Simulation summary

| Compound | System | Method | Remark | Result |
|---|---|---|---|---|
| V_O defect in amorphous In-Ga-Zn oxide, In/Ga/Zn = 5/1/6 | model 5 (162 atoms/cell) | r2SCAN + transition-state theory | a learned potential made the glass; not checked against measurements | log10 D (cm²/s) at 100 °C, q = +2 -15.0; log10 D (cm²/s) at 200 °C, q = +2 -12.1; log10 D (cm²/s) at 300 °C, q = +2 -10.2; log10 D (cm²/s) at 400 °C, q = +2 -8.9 |
| low-density amorphous InGaZnO₄ (5.24 g/cm³) | O atom (bonded to 2 In and 2 Zn; 3.70 Å from the defect) at an O vacancy holding two H (charge +2; as one H on metal and a hydroxyl; the missing O was bonded to 2 In and 2 Zn; nearest metals In at 2.0 Å, In at 2.2 Å, Zn at 2.2 Å, Zn at 2.3 Å and Ga at 3.4 Å) | LAK on r2SCAN geometries | such values missed their lab check; a learned potential made the glass | ¹⁷O quadrupolar coupling constant C_Q 2.30 MHz |